{"compound": "RhIrO₄", "space_group": "Cmmm", "method": "DFT (PBE)", "lowest zone-centre optic mode frequency (negative when imaginary) [cm-1]": 158.0}
{"compound": "ZrPtSi2", "space_group": "Pmn21", "method": "DFT (PBEsol)", "lowest zone-centre optic mode frequency (negative when imaginary) [cm-1]": 90.62}
{"compound": "GeSb₂SeTe₃", "space_group": "R3m", "method": "rVV10", "lowest zone-centre optic mode frequency (negative when imaginary) [cm-1]": 37.20}
{"compound": "ordered Sc₀.₅In₀.₅N", "space_group": "R-3m", "method": "r2SCAN+D3(BJ)", "lowest zone-centre optic mode frequency (negative when imaginary) [cm-1]": 142.2}
{"compound": "CoAl7", "space_group": "C2/m", "method": "PET-OMat-S (machine-learned potential)", "lowest zone-centre optic mode frequency (negative when imaginary) [cm-1]": 70.17}
{"compound": "FeMoSi₂", "space_group": "P2₁", "method": "MACE-MPA-0 (machine-learned potential)", "lowest zone-centre optic mode frequency (negative when imaginary) [cm-1]": 117.5}
{"compound": "YPb₂VO₆", "space_group": "Amm2", "method": "DFT (PBEsol)", "lowest zone-centre optic mode frequency (negative when imaginary) [cm-1]": 47.62}
{"compound": "BePdF6", "space_group": "R-3", "method": "SevenNet-0 (machine-learned potential)", "lowest zone-centre optic mode frequency (negative when imaginary) [cm-1]": -149.7}
{"compound": "ordered CdSe₀.₂Te₀.₈", "space_group": "R3m", "method": "DFT (PBEsol)", "lowest zone-centre optic mode frequency (negative when imaginary) [cm-1]": 21.18}
{"compound": "ordered GaP₀.₈As₀.₂", "space_group": "Cm", "method": "DFT (PBEsol)", "lowest zone-centre optic mode frequency (negative when imaginary) [cm-1]": 75.06}
{"compound": "CoCuAl3", "space_group": "P3m1", "method": "DFT-LDA", "lowest zone-centre optic mode frequency (negative when imaginary) [cm-1]": 186.9}
{"compound": "Ta₂NbGe₄Si₂", "space_group": "C222", "method": "DFT (PBEsol)", "lowest zone-centre optic mode frequency (negative when imaginary) [cm-1]": 93.91}
{"compound": "TaNbC2", "space_group": "P-6m2", "method": "MACE-MPA-0 (machine-learned potential)", "lowest zone-centre optic mode frequency (negative when imaginary) [cm-1]": 116.6}
{"compound": "BiSbI₆", "space_group": "R3", "method": "PBE+D3(BJ)", "lowest zone-centre optic mode frequency (negative when imaginary) [cm-1]": 35.13}
{"compound": "W2GeSi3", "space_group": "Amm2", "method": "PET-OMat-S (machine-learned potential)", "lowest zone-centre optic mode frequency (negative when imaginary) [cm-1]": 137.1}
{"compound": "Cd₂Zn₂SeTe₃", "space_group": "R3m", "method": "Stillinger-Weber (force field)", "lowest zone-centre optic mode frequency (negative when imaginary) [cm-1]": 38.78}